First-principles data

## reaction SiF(OSiH₃)₃ + H₂SO₄ → SiF(OSiH₃)₂(OS(O)₂(OH)) + SiH₃(OH) in aqueous solution, undissociated molecules at 1 mol/L in pure water, no explicit solvent
LC-ωPBE-D3(BJ)/SMD//B3LYP-D4 results
remark: checked against only a few measurements
reaction Gibbs energy ΔrG at 25 °C: 31.7 kJ/mol

## O_S in a puckered SnS single layer without substrate
r2SCAN+rVV10 results
remark: the carrier is lower when delocalised; one charge is never the lowest in HSE06 (negative U); such values missed their lab check
charge-state transition level (0/+1) referenced to the VBM: -0.51 eV
donor ionization energy (0/+1): 2.38 eV
ε(+1/0) vs. vacuum: -5.47 eV

## H2O adsorbed on Mo(110) precovered with 2.3 (Cp) per nm², 1.75 nm² cell
RPBE//rev-vdW-DF2 results
remark: the same calculation in rev-vdW-DF2 missed its lab check on clean surfaces
adsorption energy E_ads (negative = bound): -0.01 eV

## TiN(111), with a full layer of O in the places of the next N, and H on one O in three, surface Ti atom (bonded to 3 O, and to 3 F and Mo of the adsorbate; 1.0 Å above the adsorbate-free surface's top heavy atom) beside intact adsorbed MoF6, coverage 1.08 per nm²
PBEsol ΔSCF on r2SCAN+rVV10 geometries results
remark: its lab check passed, but had no case like this; an idealized termination; may be in another magnetic state; its calibration, in a metal, may not carry over; a bond of the surface opens
Ti 2p3/2 core-level binding energy relative to EF (calibrated against one experimental peak): 455.13 eV

## In-Zn-O in the amorphous phase (In:Zn at. ratio 1:1), Zn atom (bonded to 4 O; 2.91 Å from the defect) at an O vacancy holding one H (charge +1; as H on metal; the missing O was bonded to 1 In and 3 Zn; nearest metals Zn at 1.9 Å, In at 1.9 Å, Zn at 2.1 Å, Zn at 2.6 Å and Zn at 3.3 Å)
HSE06 on r2SCAN geometries results
remark: such values missed their lab check; a learned potential made the glass
C_Q(⁶⁷Zn): 27.3 MHz

## amorphous Al₂O₃ surface at a coverage of 7.2 OH per nm², surface O atom (bonded to 2 Al, and to N of the adsorbate; 2.4 Å below the adsorbate-free surface's top heavy atom) beside intact adsorbed NH, coverage 0.90 per nm²
r2SCAN on r2SCAN+rVV10 geometries results
remark: one small patch, and a learned potential made the glass; the surface is metastable, as it has a lower form; at best metastable, as a reacted form is lower; a bond of the surface opens
atoms-in-molecules (AIM) charge on O in the ground state: -1.07 e
Bader atomic charge q(O) in the core-hole final state, hole charge counted: -0.62 e

## anosovite-type Ta₃N₅, interstitial Ar (Arᵢ)
r²SCAN results
argon Bader net charge at a total defect charge of 0: -0.09 e

## the gas-phase reaction Zn(SiMe3)2 → Zn(SiMe3) + SiMe3
a collision-limit estimate on ωB97M(2)//PBE0-D3(BJ) results
remark: not checked against measurements
log10 of an upper bound on the high-pressure rate constant in s⁻¹ at 200 °C: -10.4
log10 of an upper bound on the high-pressure rate constant in s⁻¹ at 300 °C: -5.3
log10 of an upper bound on the high-pressure rate constant in s⁻¹ at 400 °C: -1.6

## H/Si(001)-(2×1) (fully covered apart from the reacting sites), band of the twist of BH2 bonded to Ge and Si (mixed with the wag of H bonded to B and Si; one mode per cell) at the reacting site after the step B2H6(g) → BH3* + BH3(g) (at the two atoms of one dimer (bare Si and bare Ge)), 2.4 nm² cell
rev-vdW-DF2 results
remark: the product may have lower forms
harmonic vibrational frequency: 926 cm⁻¹

## the gas-phase reaction Hf(NMe2)3(O2CH) → HfH(NMe2)3 + CO2
transition-state theory on PBE0-D3(BJ) results
remark: not checked against measurements
log10 of the HPL rate constant k∞ in s⁻¹ at 200 °C: -6.4
log10 of the HPL rate constant k∞ in s⁻¹ at 300 °C: -3.0
log10 of the HPL rate constant k∞ in s⁻¹ at 400 °C: -0.5

## tetragonal ZrO₂:In,Nb (P42/nmc, 12.5% In and 12.5% Nb relative to all cations), stress-free, one quasi-random Zr24In4Nb4O64 cell
r2SCAN+rVV10 results
density (ρ): 6.204 g/cm³
effective polar-mode frequency: 187 cm⁻¹

## single gas-phase pair of neutral Zn and Lu atoms, lowest electronic state found, spin-unrestricted
scalar-relativistic r2SCAN results
⟨S²⟩ value at R = 1.4 Å: 3.76
⟨S²⟩ value at R = 1.5 Å: 3.76
⟨S²⟩ value at R = 1.6 Å: 3.76
⟨S²⟩ value at R = 1.8 Å: 3.76
⟨S²⟩ value at R = 2 Å: 3.76
⟨S²⟩ value at R = 2.2 Å: 1.00

## anatase-phase TiO₂ with 2 Al substituted for Ti and 1 O atom removed in a cell of 24 formula units, lowest arrangement found, stress-free, space group P2/m, the ideal anatase cell's axes a ≤ b
PBEsol results
remark: not checked against measurements
lattice parameter a: 3.737 Å
b-axis lattice constant: 3.799 Å
c-axis length: 9.598 Å
V_cell/Z: 34.07 Å^3
largest departure of a unit-cell angle from 90°: 0.3 degrees

## a-HfO₂ with a surface OH coverage of 6.7 per nm², reaction O-H* + Ru(EtCp)(dmpd) → O-Ru(EtCp)* + Hdmpd (Ru(EtCp)(dmpd) = (2,4-dimethylpentadienyl)(ethylcyclopentadienyl)ruthenium), 1.19 nm² cell, gas at 10 Pa
transition-state theory on optB88-vdW//r2SCAN+rVV10 results
remark: not checked against measurements; one patch of a glass that a learned potential made
Arrhenius activation energy for product desorption into the gas phase at 250 °C: 1.15 eV
log10 of the first-order rate constant for desorption of the gaseous product in s⁻¹ at 250 °C: 9.0

## Ru(0001) with 1.0 Cl per nm² on its terrace, etch step *Ru + *Cl → RuCl(g) (the Ru is an adatom, and takes Cl from the terrace), 1.01 nm² cell
rev-vdW-DF2//r2SCAN+rVV10 results
remark: not checked against measurements; a structure isn't fully relaxed; its electronic state is in doubt; the open-shell product is less sure
desorption energy of the product molecule: 5.53 eV

## SiClI₃* → SiClI₂* + I* on Si-terminated TiSi(210) (b < c < a)
rev-vdW-DF2 results
remark: not checked against measurements; an adsorbate has partly split
reaction energy at infinite separation of the adsorbed species: -0.82 eV